Fe<sub>8</sub>MnRh<sub>3</sub> (No. 47), start: PBEsol by G0W0 from PBEsol => G0W0/PBEsol hot-electron lifetime at 2 eV 3.1 fs, PBEsol+G₀W₀ inelastic mean free path (IMFP) of 2 eV electrons 0.8 nm, G0W0/PBEsol hot-hole lifetime at 2 eV 3.2 fs, hole inelastic mean free path at 2 eV (G0W0 on top of PBEsol) 0.6 nm, PBEsol+G₀W₀ inelastic mean free path (IMFP) of 5 eV electrons 1.1 nm, PBEsol-based G₀W₀ electron inelastic mean free path ratio (majority over minority spin) at 2 eV 27.4
Fe2Co (I4/mmm) by G0W0 from PBEsol => G0W0/PBEsol hot-electron lifetime at 2 eV 3.4 fs, PBEsol+G₀W₀ inelastic mean free path (IMFP) of 2 eV electrons 1.2 nm, PBEsol+G₀W₀ inelastic mean free path (IMFP) of 5 eV electrons 1.2 nm, G0W0/PBEsol hot-hole lifetime at 2 eV 5.2 fs, hole inelastic mean free path at 2 eV (G0W0 on top of PBEsol) 1.0 nm, PBEsol-based G₀W₀ electron inelastic mean free path ratio (majority over minority spin) at 2 eV 22.0
Au<sub>4</sub>SrZn (No. 187), start: PBEsol by G0W0 from PBEsol => G0W0/PBEsol hot-electron lifetime at 2 eV 7.2 fs, PBEsol+G₀W₀ inelastic mean free path (IMFP) of 2 eV electrons 4.9 nm, G0W0/PBEsol hot-hole lifetime at 2 eV 11.2 fs, hole inelastic mean free path at 2 eV (G0W0 on top of PBEsol) 4.2 nm, PBEsol+G₀W₀ inelastic mean free path (IMFP) of 5 eV electrons 1.2 nm
Fe<sub>3</sub>Mn<sub>2</sub>Pd<sub>3</sub> (No. 115), start: PBEsol by G0W0 from PBEsol => G0W0/PBEsol hot-electron lifetime at 2 eV 2.3 fs, PBEsol+G₀W₀ inelastic mean free path (IMFP) of 2 eV electrons 0.6 nm, G0W0/PBEsol hot-hole lifetime at 2 eV 3.2 fs, hole inelastic mean free path at 2 eV (G0W0 on top of PBEsol) 0.6 nm, PBEsol+G₀W₀ inelastic mean free path (IMFP) of 5 eV electrons 0.9 nm, PBEsol-based G₀W₀ electron inelastic mean free path ratio (majority over minority spin) at 2 eV 50.2
Ge<sub>3</sub>Y (No. 63), start: PBEsol by G0W0 from PBEsol => G0W0/PBEsol hot-electron lifetime at 2 eV 15.5 fs, PBEsol+G₀W₀ inelastic mean free path (IMFP) of 2 eV electrons 9.6 nm, G0W0/PBEsol hot-hole lifetime at 2 eV 8.3 fs, hole inelastic mean free path at 2 eV (G0W0 on top of PBEsol) 4.4 nm, PBEsol+G₀W₀ inelastic mean free path (IMFP) of 5 eV electrons 1.3 nm
Fe2Pd (Immm) by G0W0 from PBEsol => G0W0/PBEsol hot-electron lifetime at 2 eV 1.9 fs, PBEsol+G₀W₀ inelastic mean free path (IMFP) of 2 eV electrons 0.9 nm, PBEsol+G₀W₀ inelastic mean free path (IMFP) of 5 eV electrons 1.2 nm, G0W0/PBEsol hot-hole lifetime at 2 eV 3.2 fs, hole inelastic mean free path at 2 eV (G0W0 on top of PBEsol) 0.7 nm, PBEsol-based G₀W₀ electron inelastic mean free path ratio (majority over minority spin) at 2 eV 25.1
FeMn<sub>3</sub>Ni<sub>6</sub> (No. 8), start: PBEsol by G0W0 from PBEsol => G0W0/PBEsol hot-electron lifetime at 2 eV 3.3 fs, PBEsol+G₀W₀ inelastic mean free path (IMFP) of 2 eV electrons 0.9 nm, G0W0/PBEsol hot-hole lifetime at 2 eV 2.3 fs, hole inelastic mean free path at 2 eV (G0W0 on top of PBEsol) 0.3 nm, PBEsol+G₀W₀ inelastic mean free path (IMFP) of 5 eV electrons 1.0 nm, PBEsol-based G₀W₀ electron inelastic mean free path ratio (majority over minority spin) at 2 eV 32.9